Relaxed structures from a DFT study of Zr on Si's site at the Frank partial of interstitial type in Si (Fd-3m)

They can include metastable forms and reference structures, such as a clean host or a free molecule. Learned potentials proposed many of the starting structures, and made any amorphous part.

The defect in the dipole's cell (Si623Zr), relaxed in r2SCAN:
624
Lattice="20.0514 -20.3168 -0.0005 20.2121 20.3168 -0.0013 0 0 15.3992" pbc="T T T"
Si 25.366 -12.394 0.02
Si 18.651 -9.765 0.016
Si 14.097 -9.171 0
Si 20.903 -9.015 0.04
Si 14.121 -6.778 0.042
Si 25.549 6.782 0.041
Si 18.795 9.018 0.039
Si 25.551 9.174 0.001
Si 21.04 9.771 0.017
Si 14.343 12.405 0.02
Si 25.388 -10.051 0.06
Si 27.673 -9.52 0.103
Si 27.663 -7.137 0.119
Si 20.927 -6.666 0.08
Si 29.926 -6.552 0.131
Si 23.206 -5.975 0.101
Si 16.356 -5.9 0.069
Si 23.247 -3.6 0.141
Si 16.376 -3.522 0.12
Si 11.789 -2.811 0.121
Si 18.657 -2.747 0.13
Si 21.032 2.742 0.129
Si 27.892 2.823 0.119
Si 23.308 3.525 0.118
Si 16.452 3.595 0.141
Si 23.318 5.906 0.066
Si 16.495 5.973 0.1
Si 9.786 6.558 0.132
Si 18.772 6.665 0.079
Si 12.049 7.141 0.12
Si 12.059 9.524 0.103
Si 14.337 10.059 0.058
Si 29.942 -4.154 0.176
Si 25.533 -2.888 0.168
Si 18.708 -0.376 0.193
Si 20.983 0.369 0.193
Si 14.165 2.889 0.169
Si 9.762 4.161 0.177
Si 25.52 -0.466 0.28
Si 14.173 0.467 0.283
Si 11.911 -0.297 0.426
Si 27.78 0.305 0.425
Si 8.299 -1.339 1.473
Si 31.393 1.353 1.47
Si 6.011 -1.135 1.598
Si 33.681 1.154 1.595
Si 35.853 -1.934 1.738
Si 33.741 -1.108 1.653
Si 5.954 1.126 1.655
Si 3.845 1.958 1.738
Si 37.815 1.99 1.73
Si 22.088 18.357 1.732
Si 19.752 -19.129 1.755
Si 17.562 -15.985 1.835
Si 6.379 -4.767 1.841
Si 8.497 -3.635 1.841
Si 31.187 3.648 1.837
Si 33.305 4.782 1.837
Si 22.13 16.014 1.834
Si 19.945 19.175 1.751
Si 24.121 -16.061 1.868
Si 19.76 -15.201 1.85
Si 26.452 -13.254 1.943
Si 13.07 -13.209 1.864
Si 19.757 -12.875 1.892
Si 15.255 -12.235 1.884
Si 21.993 -12.148 1.919
Si 15.254 -9.88 1.919
Si 10.76 -9.58 1.872
Si 17.491 -9.023 1.906
Si 10.837 -7.2 1.884
Si 33.338 -4.724 1.895
Si 35.632 -4.235 1.867
Si 6.367 4.738 1.897
Si 28.824 7.205 1.883
Si 22.182 9.028 1.947
Si 28.85 9.583 1.88
Si 24.406 9.887 1.926
Si 17.706 12.158 1.918
Si 24.421 12.245 1.886
Si 19.938 12.89 1.896
Si 26.602 13.224 1.866
Si 13.26 13.266 1.944
Si 19.936 15.222 1.852
Si 28.769 -10.442 2.022
Si 22.023 -9.814 1.958
Si 24.302 -9.186 1.984
Si 31.01 -7.488 2.04
Si 24.316 -6.823 2.021
Si 17.517 -6.667 1.981
Si 26.596 -6.201 2.047
Si 12.961 -6.033 1.965
Si 19.78 -5.891 2.007
Si 12.957 -3.598 2.033
Si 24.463 2.742 2.05
Si 26.722 3.603 2.034
Si 19.911 5.886 2.008
Si 26.706 6.04 1.968
Si 13.113 6.204 2.049
Si 22.17 6.665 1.988
Si 15.391 6.824 2.022
Si 8.704 7.495 2.04
Si 15.416 9.189 1.986
Si 17.687 9.82 1.961
Si 10.977 10.447 2.026
Si 26.629 -3.793 2.083
Si 19.812 -3.529 2.051
Si 28.907 -3.146 2.136
Si 22.101 -2.796 2.069
Si 15.221 -2.747 2.053
Si 22.123 -0.419 2.125
Si 17.569 0.407 2.128
Si 17.594 2.786 2.07
Si 10.794 3.154 2.137
Si 19.88 3.521 2.05
Si 13.073 3.796 2.085
Si 15.302 -0.351 2.18
Si 24.389 0.346 2.177
Si 28.818 -0.707 2.425
Si 10.877 0.716 2.426
Si 8.825 -0.07 3.335
Si 30.869 0.084 3.333
Si 5.031 -1.92 3.545
Si 34.656 1.947 3.542
Si 32.545 -1.577 3.575
Si 2.877 -1.145 3.647
Si 36.814 1.189 3.65
Si 7.155 1.597 3.575
Si 20.757 -18.309 3.687
Si 36.849 -1.127 3.663
Si 2.839 1.17 3.664
Si 18.933 18.366 3.679
Si 20.823 -15.96 3.793
Si 23.053 -15.26 3.794
Si 16.466 -15.217 3.766
Si 23.088 -12.95 3.839
Si 16.424 -12.897 3.806
Si 18.649 -12.111 3.822
Si 11.889 -10.243 3.792
Si 18.661 -9.779 3.777
Si 14.027 -9.173 3.808
Si 9.694 -6.545 3.802
Si 5.176 -4.211 3.756
Si 9.721 -4.154 3.788
Si 32.256 -3.863 3.818
Si 7.448 3.881 3.82
Si 29.962 4.161 3.786
Si 34.51 4.237 3.754
Si 29.974 6.55 3.798
Si 32.104 7.712 3.789
Si 27.721 10.244 3.814
Si 21.046 12.113 3.825
Si 27.772 12.61 3.794
Si 23.257 12.923 3.808
Si 16.618 12.965 3.84
Si 23.222 15.245 3.765
Si 16.648 15.28 3.796
Si 18.862 16.023 3.773
Si 25.37 -12.394 3.867
Si 25.43 -10.054 3.882
Si 27.701 -9.519 3.939
Si 20.908 -9.016 3.885
Si 14.108 -6.785 3.886
Si 20.928 -6.673 3.924
Si 23.208 -5.977 3.949
Si 16.352 -5.923 3.906
Si 23.319 5.905 3.916
Si 18.771 6.665 3.929
Si 25.551 6.782 3.891
Si 18.795 9.018 3.89
Si 25.564 9.175 3.851
Si 21.039 9.771 3.868
Si 14.33 10.058 3.908
Si 14.341 12.403 3.869
Si 27.668 -7.135 3.967
Si 29.929 -6.549 3.98
Si 29.945 -4.151 4.025
Si 23.246 -3.603 3.99
Si 16.376 -3.539 3.97
Si 25.532 -2.889 4.018
Si 11.793 -2.817 3.971
Si 18.658 -2.764 3.984
Si 18.709 -0.387 4.047
Si 20.982 0.364 4.044
Si 21.031 2.739 3.979
Si 27.891 2.822 3.969
Si 14.166 2.886 4.02
Si 23.308 3.523 3.968
Si 16.451 3.596 3.992
Si 9.761 4.163 4.027
Si 16.495 5.974 3.951
Si 9.784 6.56 3.981
Si 12.047 7.142 3.969
Si 12.048 9.526 3.952
Si 25.519 -0.467 4.129
Si 14.174 0.462 4.133
Si 11.912 -0.3 4.276
Si 27.779 0.305 4.275
Si 8.298 -1.34 5.322
Si 31.395 1.354 5.32
Si 6.011 -1.133 5.447
Si 33.743 -1.1 5.506
Si 5.954 1.129 5.505
Si 33.685 1.163 5.451
Si 19.748 -19.126 5.602
Si 17.327 -9.118 5.559
Si 35.852 -1.933 5.588
Si 3.847 1.964 5.589
Si 37.818 2.012 5.584
Si 22.087 18.359 5.581
Si 19.943 19.176 5.599
Si 24.12 -16.053 5.72
Si 17.567 -15.958 5.693
Si 19.747 -15.119 5.721
Si 13.065 -13.214 5.712
Si 15.246 -12.247 5.74
Si 15.135 -9.903 5.722
Si 22.123 -9.827 5.743
Si 10.781 -9.582 5.737
Si 10.84 -7.203 5.736
Si 6.379 -4.766 5.689
Si 33.337 -4.724 5.745
Si 35.631 -4.234 5.717
Si 8.498 -3.636 5.689
Si 31.185 3.648 5.689
Si 6.366 4.742 5.748
Si 33.302 4.781 5.689
Si 28.827 7.205 5.735
Si 28.864 9.584 5.739
Si 24.422 12.245 5.736
Si 19.938 12.889 5.746
Si 26.604 13.223 5.715
Si 19.936 15.222 5.702
Si 22.128 16.016 5.684
Si 26.452 -13.25 5.794
Si 19.718 -12.766 5.813
Si 21.992 -12.15 5.762
Si 24.369 -9.186 5.799
Si 17.496 -6.717 5.818
Si 12.962 -6.04 5.819
Si 26.707 6.04 5.819
Si 22.171 6.664 5.837
Si 22.186 9.028 5.795
Si 15.413 9.189 5.835
Si 17.685 9.82 5.811
Si 24.411 9.887 5.774
Si 17.705 12.157 5.768
Si 13.259 13.266 5.793
Si 28.759 -10.44 5.879
Si 31.009 -7.487 5.89
Si 24.327 -6.826 5.863
Si 26.603 -6.197 5.897
Si 19.779 -5.937 5.862
Si 26.633 -3.791 5.932
Si 12.959 -3.604 5.885
Si 19.806 -3.556 5.909
Si 15.225 -2.758 5.904
Si 22.096 -2.812 5.921
Si 24.461 2.739 5.9
Si 17.593 2.786 5.919
Si 19.879 3.52 5.9
Si 26.721 3.602 5.884
Si 13.072 3.796 5.934
Si 19.911 5.886 5.857
Si 13.111 6.205 5.898
Si 15.39 6.824 5.872
Si 8.704 7.497 5.891
Si 10.97 10.448 5.881
Si 28.91 -3.143 5.985
Si 15.303 -0.358 6.031
Si 22.119 -0.43 5.976
Si 24.386 0.34 6.027
Si 17.568 0.407 5.976
Si 10.794 3.154 5.987
Si 28.818 -0.706 6.274
Si 10.877 0.715 6.275
Si 8.825 -0.07 7.184
Si 30.868 0.084 7.182
Si 5.031 -1.92 7.394
Si 32.542 -1.579 7.423
Si 7.156 1.597 7.424
Si 34.665 1.974 7.392
Si 20.758 -18.31 7.527
Si 2.878 -1.145 7.496
Si 36.849 -1.124 7.51
Si 2.84 1.171 7.512
Si 36.814 1.192 7.494
Si 18.932 18.368 7.527
Si 20.823 -15.963 7.622
Si 23.049 -15.249 7.646
Si 16.483 -15.143 7.613
Si 5.177 -4.211 7.605
Si 9.72 -4.154 7.637
Si 29.96 4.162 7.636
Si 34.531 4.271 7.602
Si 32.109 7.712 7.643
Si 27.772 12.61 7.644
Si 23.222 15.246 7.614
Si 16.647 15.281 7.645
Si 18.862 16.024 7.622
Si 23.086 -12.936 7.691
Si 16.5 -12.798 7.654
Si 25.369 -12.392 7.72
Si 18.635 -11.695 7.665
Si 11.923 -10.241 7.665
Si 14.079 -9.172 7.701
Si 21.212 -9.093 7.746
Zr 18.658 -8.876 7.717
Si 14.113 -6.788 7.742
Si 9.695 -6.545 7.652
Si 32.255 -3.865 7.667
Si 7.448 3.882 7.669
Si 29.975 6.552 7.65
Si 25.552 6.781 7.741
Si 18.795 9.018 7.738
Si 25.564 9.175 7.701
Si 21.041 9.771 7.717
Si 27.721 10.244 7.665
Si 21.046 12.113 7.674
Si 14.341 12.404 7.719
Si 23.257 12.923 7.656
Si 16.618 12.966 7.69
Si 25.4 -10.05 7.758
Si 27.68 -9.519 7.802
Si 27.666 -7.136 7.819
Si 20.959 -6.712 7.781
Si 29.928 -6.55 7.831
Si 23.226 -5.986 7.801
Si 16.361 -5.948 7.771
Si 16.384 -3.552 7.819
Si 23.251 -3.608 7.842
Si 11.793 -2.818 7.82
Si 18.656 -2.761 7.83
Si 21.031 2.738 7.828
Si 27.89 2.822 7.819
Si 23.308 3.523 7.817
Si 16.451 3.596 7.84
Si 23.319 5.905 7.766
Si 16.494 5.974 7.8
Si 9.784 6.561 7.832
Si 18.771 6.666 7.778
Si 12.047 7.143 7.819
Si 12.048 9.526 7.803
Si 14.329 10.059 7.758
Si 29.944 -4.152 7.875
Si 25.537 -2.89 7.868
Si 18.708 -0.385 7.893
Si 20.982 0.363 7.892
Si 14.165 2.887 7.868
Si 9.761 4.164 7.877
Si 25.52 -0.468 7.979
Si 14.173 0.463 7.98
Si 11.912 -0.3 8.125
Si 27.779 0.305 8.125
Si 8.298 -1.34 9.171
Si 31.395 1.355 9.168
Si 6.011 -1.133 9.296
Si 33.744 -1.099 9.349
Si 33.684 1.165 9.288
Si 19.748 -19.125 9.444
Si 35.852 -1.933 9.434
Si 5.954 1.129 9.354
Si 3.847 1.965 9.436
Si 37.818 2.014 9.425
Si 22.087 18.36 9.43
Si 19.943 19.177 9.446
Si 17.567 -15.956 9.522
Si 19.746 -15.113 9.529
Si 19.717 -12.757 9.521
Si 6.379 -4.766 9.539
Si 8.498 -3.636 9.539
Si 31.187 3.649 9.535
Si 33.304 4.784 9.535
Si 22.128 16.017 9.533
Si 24.12 -16.053 9.566
Si 26.452 -13.25 9.645
Si 13.068 -13.211 9.566
Si 15.251 -12.242 9.577
Si 21.991 -12.148 9.625
Si 10.781 -9.581 9.592
Si 10.84 -7.202 9.587
Si 33.337 -4.724 9.595
Si 35.631 -4.234 9.566
Si 6.366 4.742 9.598
Si 28.827 7.205 9.586
Si 22.186 9.028 9.644
Si 28.864 9.584 9.589
Si 24.411 9.887 9.623
Si 17.706 12.157 9.617
Si 24.422 12.245 9.585
Si 19.938 12.889 9.595
Si 26.604 13.224 9.564
Si 13.259 13.266 9.644
Si 19.936 15.222 9.551
Si 28.758 -10.44 9.733
Si 15.145 -9.899 9.668
Si 22.128 -9.826 9.736
Si 24.374 -9.186 9.724
Si 31.009 -7.487 9.741
Si 24.328 -6.825 9.731
Si 17.487 -6.702 9.726
Si 26.603 -6.196 9.748
Si 12.963 -6.038 9.671
Si 19.776 -5.934 9.707
Si 12.959 -3.602 9.735
Si 19.806 -3.555 9.744
Si 15.224 -2.756 9.749
Si 24.461 2.739 9.749
Si 19.879 3.521 9.749
Si 26.721 3.602 9.734
Si 19.911 5.886 9.706
Si 26.707 6.04 9.669
Si 13.111 6.205 9.747
Si 22.171 6.665 9.687
Si 15.39 6.824 9.721
Si 8.704 7.497 9.742
Si 15.413 9.189 9.685
Si 17.685 9.82 9.659
Si 10.969 10.448 9.731
Si 26.634 -3.79 9.784
Si 28.91 -3.143 9.836
Si 22.097 -2.81 9.768
Si 22.12 -0.429 9.824
Si 17.568 0.408 9.824
Si 17.593 2.787 9.767
Si 10.793 3.154 9.836
Si 13.072 3.796 9.783
Si 17.327 -9.082 9.888
Si 15.303 -0.356 9.875
Si 24.386 0.341 9.877
Si 28.819 -0.705 10.124
Si 10.877 0.716 10.124
Si 8.825 -0.07 11.034
Si 30.87 0.085 11.031
Si 5.031 -1.92 11.243
Si 34.656 1.949 11.24
Si 32.545 -1.577 11.269
Si 2.877 -1.144 11.345
Si 36.814 1.189 11.337
Si 7.155 1.597 11.274
Si 20.757 -18.305 11.367
Si 20.821 -15.955 11.448
Si 36.849 -1.126 11.357
Si 2.838 1.171 11.359
Si 18.933 18.367 11.375
Si 23.052 -15.259 11.497
Si 16.467 -15.215 11.461
Si 16.427 -12.894 11.503
Si 23.088 -12.949 11.542
Si 18.649 -12.105 11.52
Si 11.893 -10.242 11.537
Si 9.695 -6.544 11.502
Si 5.176 -4.21 11.454
Si 9.721 -4.154 11.486
Si 32.256 -3.863 11.516
Si 7.448 3.881 11.519
Si 29.962 4.162 11.485
Si 34.512 4.238 11.45
Si 29.975 6.551 11.501
Si 32.106 7.713 11.495
Si 27.721 10.244 11.515
Si 21.046 12.113 11.524
Si 27.772 12.61 11.494
Si 23.257 12.923 11.505
Si 16.618 12.965 11.539
Si 23.222 15.246 11.463
Si 16.648 15.28 11.494
Si 18.862 16.023 11.471
Si 25.37 -12.393 11.573
Si 25.432 -10.054 11.637
Si 14.033 -9.171 11.589
Si 20.912 -9.014 11.597
Si 14.108 -6.781 11.598
Si 20.93 -6.67 11.637
Si 16.346 -5.904 11.639
Si 23.319 5.906 11.615
Si 16.495 5.974 11.649
Si 18.771 6.666 11.628
Si 25.551 6.782 11.59
Si 18.795 9.018 11.587
Si 25.564 9.175 11.551
Si 21.039 9.771 11.565
Si 14.33 10.058 11.608
Si 14.341 12.403 11.569
Si 18.663 -9.776 11.652
Si 27.702 -9.519 11.668
Si 27.668 -7.135 11.671
Si 29.929 -6.548 11.682
Si 23.209 -5.976 11.652
Si 29.945 -4.151 11.726
Si 23.247 -3.602 11.691
Si 16.373 -3.525 11.674
Si 25.533 -2.888 11.717
Si 11.793 -2.816 11.669
Si 18.658 -2.76 11.677
Si 18.709 -0.384 11.739
Si 20.983 0.366 11.741
Si 21.032 2.74 11.677
Si 27.891 2.822 11.668
Si 14.165 2.887 11.716
Si 23.308 3.524 11.667
Si 16.451 3.596 11.689
Si 9.761 4.163 11.726
Si 9.784 6.56 11.682
Si 12.048 7.142 11.669
Si 12.048 9.525 11.653
Si 25.52 -0.467 11.829
Si 14.173 0.464 11.828
Si 11.912 -0.3 11.974
Si 27.779 0.305 11.974
Si 8.299 -1.34 13.02
Si 31.393 1.354 13.019
Si 6.012 -1.135 13.146
Si 33.681 1.154 13.143
Si 33.742 -1.107 13.202
Si 5.954 1.126 13.203
Si 19.752 -19.127 13.289
Si 35.853 -1.934 13.283
Si 3.845 1.958 13.287
Si 37.814 1.991 13.278
Si 22.088 18.357 13.279
Si 19.945 19.176 13.293
Si 24.121 -16.061 13.418
Si 17.562 -15.984 13.38
Si 19.76 -15.199 13.401
Si 13.072 -13.208 13.415
Si 19.756 -12.872 13.444
Si 15.256 -12.233 13.434
Si 10.837 -7.199 13.439
Si 6.379 -4.767 13.387
Si 33.338 -4.724 13.444
Si 35.632 -4.235 13.415
Si 8.497 -3.635 13.387
Si 31.188 3.649 13.386
Si 6.367 4.738 13.448
Si 33.305 4.783 13.386
Si 28.824 7.205 13.436
Si 28.85 9.584 13.447
Si 24.421 12.245 13.434
Si 19.938 12.89 13.445
Si 26.602 13.224 13.413
Si 19.936 15.222 13.401
Si 22.129 16.015 13.382
Si 26.452 -13.254 13.495
Si 21.993 -12.148 13.468
Si 15.256 -9.878 13.474
Si 22.024 -9.814 13.517
Si 10.761 -9.58 13.456
Si 24.302 -9.185 13.539
Si 17.493 -9.022 13.53
Si 17.516 -6.664 13.548
Si 12.959 -6.032 13.525
Si 26.706 6.041 13.519
Si 22.17 6.665 13.536
Si 22.182 9.028 13.493
Si 15.416 9.189 13.534
Si 17.687 9.82 13.509
Si 24.406 9.887 13.47
Si 17.706 12.158 13.467
Si 13.26 13.266 13.493
Si 28.769 -10.442 13.591
Si 31.01 -7.488 13.591
Si 24.317 -6.823 13.574
Si 26.596 -6.201 13.598
Si 19.78 -5.889 13.561
Si 26.629 -3.793 13.633
Si 12.957 -3.596 13.587
Si 19.813 -3.527 13.601
Si 22.101 -2.795 13.619
Si 15.218 -2.739 13.604
Si 24.463 2.743 13.599
Si 17.594 2.788 13.617
Si 19.88 3.522 13.598
Si 26.722 3.604 13.583
Si 13.073 3.795 13.633
Si 19.911 5.887 13.556
Si 13.113 6.204 13.597
Si 15.391 6.823 13.571
Si 8.704 7.495 13.593
Si 10.977 10.447 13.587
Si 28.907 -3.145 13.685
Si 22.124 -0.418 13.675
Si 15.3 -0.345 13.729
Si 24.39 0.347 13.727
Si 17.569 0.409 13.673
Si 10.794 3.153 13.685
Si 28.818 -0.707 13.974
Si 10.877 0.716 13.974
Si 8.825 -0.071 14.884
Si 30.868 0.083 14.881
Si 5.035 -1.925 15.093
Si 32.542 -1.581 15.122
Si 7.154 1.595 15.124
Si 34.656 1.945 15.091
Si 20.762 -18.338 15.226
Si 2.882 -1.155 15.196
Si 36.848 -1.133 15.21
Si 2.846 1.158 15.211
Si 36.812 1.18 15.193
Si 18.936 18.371 15.226
Si 20.837 -15.998 15.321
Si 23.053 -15.261 15.345
Si 16.466 -15.224 15.313
Si 5.178 -4.214 15.304
Si 9.718 -4.15 15.337
Si 29.962 4.162 15.335
Si 34.51 4.234 15.302
Si 29.976 6.552 15.349
Si 32.11 7.715 15.342
Si 27.768 12.611 15.344
Si 23.222 15.246 15.314
Si 16.65 15.283 15.344
Si 18.864 16.026 15.322
Si 16.426 -12.903 15.355
Si 23.085 -12.948 15.39
Si 18.643 -12.102 15.372
Si 11.932 -10.238 15.364
Si 9.69 -6.539 15.351
Si 32.254 -3.867 15.366
Si 7.449 3.879 15.369
Si 27.701 10.245 15.364
Si 21.046 12.113 15.374
Si 23.257 12.923 15.356
Si 16.62 12.967 15.389
